Simulation summary

With DFT-PBEsol, we obtain for ordered Sr0.2Ca0.8O (#12) ((001) in-plane biaxial strain of -1.6%) (remark: without LO-TO splitting) a highest zone-center phonon frequency of 472 cm-1.
With DFT-PBEsol, we obtain for Be2Cd2HgTe5 (#160) (remark: without LO-TO splitting) a highest zone-center phonon frequency of 480 cm-1.
With HISS, we obtain for ZrWMo2Si8 (#123) (remark: without LO-TO splitting) a highest zone-center phonon frequency of 463 cm-1.
Calculations on Ni2AgZn (#225) (at p = 16 GPa) with DFT-r2SCAN (remark: without LO-TO splitting) yield a highest zone-center phonon frequency of 277 cm-1.